Within SevenNet-l3i5+D3(BJ) (machine-learned potential), LiTiNO (Pmmn) (remark: without LO-TO splitting) is found to have a top zone-centre optical mode of 651 cm-1.